Computed values

formula & symmetry & method & result \\
\hline
MnFe6In4SnO18 & P312 & r2SCAN+U & magnetization allowing for noncollinear spins 0.13 T; m$_{net}$ per magnetic atom (spins free to rotate) 0.56 Bohr magnetons \\
ZnMn$_{3}$O$_{4}$ & No. 215 & r2SCAN+U & magnetization allowing for noncollinear spins 0.00 T; m$_{net}$ per magnetic atom (spins free to rotate) 0.00 Bohr magnetons \\
MnOs$_{2}$B$_{2}$ & No. 164 & DFT-LDA & magnetization allowing for noncollinear spins 0.00 T; energy of the FM state above the lowest magnetic order (collinear or noncollinear) 201 meV per magnetic atom \\
Na$_{3}$FeSc$_{2}$Ir$_{2}$O$_{9}$ & No. 160 & r2SCAN meta-GGA & magnetization allowing for noncollinear spins 0.00 T; m$_{net}$ per magnetic atom (spins free to rotate) 0.00 Bohr magnetons \\
BaSr$_{2}$Cu$_{3}$O$_{6}$ & No. 191 & r2SCAN+U & magnetization allowing for noncollinear spins 0.00 T; m$_{net}$ per magnetic atom (spins free to rotate) 0.00 Bohr magnetons \\
ZnMnO2 & I-42m & r2SCAN+U & magnetization allowing for noncollinear spins 0.15 T; m$_{net}$ per magnetic atom (spins free to rotate) 0.65 Bohr magnetons \\
Fe$_{2}$MoO$_{6}$ & No. 36 & r2SCAN+U & magnetization allowing for noncollinear spins 0.00 T; m$_{net}$ per magnetic atom (spins free to rotate) 0.00 Bohr magnetons \\
BaLaFe3O7 & Cmm2 & r2SCAN+U & magnetization allowing for noncollinear spins 0.00 T; m$_{net}$ per magnetic atom (spins free to rotate) 0.00 Bohr magnetons \\
Li$_{8}$Mn$_{3}$Ge$_{4}$O$_{15}$ & No. 8 & r2SCAN+U & magnetization allowing for noncollinear spins 0.00 T; m$_{net}$ per magnetic atom (spins free to rotate) 0.00 Bohr magnetons \\
MnOs2O6 & P-31m & r2SCAN+U & magnetization allowing for noncollinear spins 0.13 T; m$_{net}$ per magnetic atom (spins free to rotate) 0.38 Bohr magnetons \\
hexagonal Mn$_{3}$Ge & No. 194 & DFT-LDA & magnetization allowing for noncollinear spins 0.00 T; energy of the FM state above the lowest magnetic order (collinear or noncollinear) 135 meV per magnetic atom \\
LaCu$_{3}$FeTc$_{3}$O$_{12}$ & No. 148 & r2SCAN+U & magnetization allowing for noncollinear spins 0.01 T; m$_{net}$ per magnetic atom (spins free to rotate) 0.01 Bohr magnetons \\